DFT results

* Li4CuNBrCl [Imm2, #44], -1% (010) biaxial strain: r2SCAN+D4 direction-averaged optical dielectric constant 4.153, direction-averaged n(0) 2.038
* CsK3Au2BiSb [Pm, #6]: DFT-PBEsol (remark: doubtful) direction-averaged optical dielectric constant 8.407, direction-averaged n(0) 2.900
* SrCaNBr [R-3m, #166]: r2SCAN+D3(BJ) direction-averaged optical dielectric constant 4.574, direction-averaged n(0) 2.139, birefringence n∥ − n⊥ relative to the optic axis -0.045
* TlTeS [P1, #1]: DFT-PBEsol (remark: doubtful) direction-averaged optical dielectric constant 18.89, direction-averaged n(0) 4.346
* Cs4Pt2S2TeSe [Cm, #8]: r2SCAN+D3(BJ)-ATM direction-averaged optical dielectric constant 5.545, direction-averaged n(0) 2.355
* CaI2 [P-62m, #189]: DFT-r2SCAN direction-averaged optical dielectric constant 4.619, direction-averaged n(0) 2.149, birefringence n∥ − n⊥ relative to the optic axis -0.014; vs measured: CaI2 (P-3m1): refractive index = 1.8 (at 410 nm)
* ZnAlBO4 [I-4, #82]: DFT (LDA) direction-averaged optical dielectric constant 3.147, direction-averaged n(0) 1.774, birefringence n∥ − n⊥ relative to the optic axis -0.005
* Ca2Sn3O8 [C2/m, #12]: r2SCAN+D3(BJ)-ATM direction-averaged optical dielectric constant 3.442, direction-averaged n(0) 1.855
* LaNbSe4 [I4_1/a, #88]: DFT-r2SCAN (remark: doubtful) direction-averaged optical dielectric constant 9.091, direction-averaged n(0) 3.015
* GeSi4C5 [Imm2]: DFT-PBEsol (remark: doubtful) direction-averaged optical dielectric constant 7.270, mean phonon thermal conductivity κph at a temperature of 300 K 168.6 W/(m K), isotropic average of the lattice thermal conductivity tensor at 300 K in the absence of isotopic disorder 209.1 W/(m K), direction-averaged n(0) 2.696
* ScCuS2 [P-42_1m, #113]: DFT-PBEsol (remark: doubtful) direction-averaged optical dielectric constant 11.41, direction-averaged n(0) 3.378
* Mg2GaPN4 [Pmn2_1, #31], +1.6% (001) biaxial strain: AK13 direction-averaged optical dielectric constant 4.131, direction-averaged n(0) 2.032
* Zn3CdO2S2 [C2, #5], +3% biaxial strain in (001), no Poisson relaxation: DFT-r2SCAN (remark: doubtful) direction-averaged optical dielectric constant 5.482, direction-averaged n(0) 2.341
* ordered Ga2Te2.5S0.5 [Cm, #8]: DFT-r2SCAN direction-averaged optical dielectric constant 6.894, direction-averaged n(0) 2.626
* BaC2 [C2/c, #15]: DFT-PBEsol direction-averaged optical dielectric constant 3.755, direction-averaged n(0) 1.938
* Li2InGaTe4 [I-42m, #121]: DFT-PBEsol (remark: doubtful) direction-averaged optical dielectric constant 7.946, direction-averaged n(0) 2.819